| crystal | case | functional | remark | result |
|---|---|---|---|---|
| initially bare monoclinic HfO2(-111), then modified (O replaced by 2 F: 10.7 per nm²) | recoil ejection of HfF5 from the surface, kick along the outward normal to the group HfF5 as a whole with ligands that it shared with its neighbours, which has 2 Hf-F and 3 F-Hf bonds to the surface and whose Hf lies 1.89 Å below the highest atom, 1.31 nm² cell at 0 K | RPBE on r²SCAN geometries | not checked against measurements | frozen-fragment dissociation energy for loss of neutral HfF5 10.86 eV |
| initially bare Si(111), with adatoms and rest atoms (2×2), then modified (added H: 2.6 per nm²) | recoil ejection of SiH from the surface, SiH recoiling as a unit along the outward normal, bound to the surface by 3 Si–Si bonds, its Si initially 2.86 Å below the uppermost atom, 1.54 nm² supercell at 0 K | PBEsol on r²SCAN geometries | the same calculation in r2SCAN missed its lab check on differences between elements' cohesive energies | frozen-fragment dissociation energy for loss of neutral SiH 6.93 eV |